compound & space group & method & result \\
\hline
MgCd2Te3 & Cc & G0W0 from r²SCAN (with r²SCAN's spin-orbit coupling added) & calculated least direct gap by G0W0 with spin-orbit coupling 2.26 eV; calculated excess of the least direct gap over the band gap by G0W0 with spin-orbit coupling 0.00 eV \\
6H-RbMgF3 & - & r²SCAN & magnetic moment 0.0 μB per atom \\
NbMo2Re & Immm, No. 71 & r²SCAN & shear modulus 129 GPa; Young's modulus 335 GPa \\
Zn2SiO5 & Imm2, No. 44 & r²SCAN & density 3.65 g/cm³; energy above competing phases 115 meV/atom; cohesive energy 4.60 eV/atom \\
Bi3AlO6 & Cmc21, No. 36 & r²SCAN+rVV10 & volume 15 Å³ per atom \\
BeCdGe2P4 & I-4, No. 82 & r²SCAN+rVV10 & shear modulus 51 GPa; Young's modulus 128 GPa \\
Sc5Te4 & I4/m, No. 87 & r²SCAN+rVV10 & volume 27 Å³ per atom \\
YNi3Ge2 & C2/m, No. 12 & r²SCAN & elongation of the equilibrium shape 1.01; flatness of the equilibrium shape 1.05; share of the equilibrium shape on its main form of face 37 %; mean surface energy of the equilibrium shape 1.567 J/m²; formation energy of a 5 nm particle -0.436 eV per atom; sphericity of the equilibrium shape 0.93 \\